Calculated properties

clean α-quartz SiO2(0001) terminated with Si–O–Si bridges, reaction H2 → H* + H* (dissociative adsorption), periodic cell with a 1.44 nm² cross section by transition-state theory on r2SCAN+rVV10 (remark: this method missed its lab check on barriers; another bond may react more easily; may be largely strain) -> log10 of the reaction rate per free site (s⁻¹) from the gas phase at 1 Torr and 100 °C -42.1, log10 of the reaction rate per free site (s⁻¹) from the gas phase at 1 Torr and 200 °C -32.3, log10 of the reaction rate per free site (s⁻¹) from the gas phase at 1 Torr and 300 °C -26.0, log10 of the reaction rate per free site (s⁻¹) from the gas phase at 1 Torr and 400 °C -21.5